{"formula": "In2MgSeS3", "sg": "P1", "case": "+1.2% axial strain in the [100] direction", "xc": "r²SCAN", "distance from S to its farthest first-shell neighbor [angstrom]": 2.488, "mean transverse normal strain [%]": -0.434}
{"formula": "SbNS2Cl6", "sg": "Immm", "case": "at 1 GPa", "xc": "HSE06+D3", "distance from S to its farthest first-shell neighbor [angstrom]": 1.474, "volume change [%]": -7.943}
{"formula": "SeS", "sg": "P1", "case": "-1.5% (010) biaxial strain", "xc": "HSE06+D3", "distance from S to its farthest first-shell neighbor [angstrom]": 2.202, "lattice strain Δd/d0 of the (010) planes [%]": 1.642}
{"formula": "WSCl4", "sg": "P-1", "case": "under an applied pressure of 2 GPa", "xc": "r2SCAN+D3(BJ)", "distance from S to its farthest first-shell neighbor [angstrom]": 2.080, "volume change [%]": -10.93}
{"formula": "BaS2", "sg": "Immm", "case": "+1.2% (010) biaxial strain", "xc": "HSE", "distance from S to its farthest first-shell neighbor [angstrom]": 2.090, "lattice strain Δd/d0 of the (010) planes [%]": -0.874}
{"formula": "Zn3Cd3S2Te4", "sg": "Cm", "case": "+0.5% (001) biaxial strain", "xc": "HSE", "distance from S to its farthest first-shell neighbor [angstrom]": 2.665, "lattice strain Δd/d0 of the (001) planes [%]": -0.330}
{"formula": "Ga2S3", "sg": "Imm2", "xc": "r²SCAN", "distance from S to its farthest first-shell neighbor [angstrom]": 2.322}
{"formula": "PtSn2S4Se2", "sg": "C2/m", "case": "-1% (100) biaxial strain", "xc": "r2SCAN+D3(BJ)", "distance from S to its farthest first-shell neighbor [angstrom]": 2.584, "lattice strain Δd/d0 of the (100) planes [%]": 1.363}
{"formula": "InTlS", "sg": "Cmcm", "xc": "r²SCAN", "distance from S to its farthest first-shell neighbor [angstrom]": 2.596}
{"formula": "Mg2BaSeS2", "sg": "Immm", "case": "+3% axial strain in the [001] direction", "xc": "r²SCAN", "distance from S to its farthest first-shell neighbor [angstrom]": 2.614, "mean transverse normal strain [%]": -0.707}
{"formula": "AuLaSO2", "sg": "P21", "case": "-3.6% (001) biaxial strain", "xc": "HSE", "distance from S to its farthest first-shell neighbor [angstrom]": 2.318, "lattice strain Δd/d0 of the (001) planes [%]": 2.435}
{"formula": "Mg4STe3", "sg": "Cm", "case": "+1% biaxial strain in the (001) plane", "xc": "r²SCAN", "distance from S to its farthest first-shell neighbor [angstrom]": 2.570, "lattice strain Δd/d0 of the (001) planes [%]": -1.180}
{"formula": "S", "sg": "Cmcm", "case": "at 8 GPa", "xc": "HSE06+D3", "distance from S to its farthest first-shell neighbor [angstrom]": 1.848, "volume change [%]": -27.78}
{"formula": "Sc3Se2S2", "sg": "C2/m", "case": "+1% (001) biaxial strain", "xc": "r²SCAN", "distance from S to its farthest first-shell neighbor [angstrom]": 2.639, "lattice strain Δd/d0 of the (001) planes [%]": -0.485}
{"formula": "Al2Cu2S3Te", "sg": "C2", "case": "+2.25% (100) biaxial strain", "xc": "r²SCAN", "distance from S to its farthest first-shell neighbor [angstrom]": 2.378, "lattice strain Δd/d0 of the (100) planes [%]": -2.691}
{"formula": "Al2Ag2Se2TeS", "sg": "P1", "case": "under an applied pressure of 2 GPa", "xc": "r²SCAN", "distance from S to its farthest first-shell neighbor [angstrom]": 2.530, "volume change [%]": -3.914}
{"formula": "Sr2Sb2O2S3", "sg": "C2/m", "case": "-1.2% biaxial strain in the (001) plane", "xc": "r²SCAN", "distance from S to its farthest first-shell neighbor [angstrom]": 3.352, "lattice strain Δd/d0 of the (001) planes [%]": 0.698}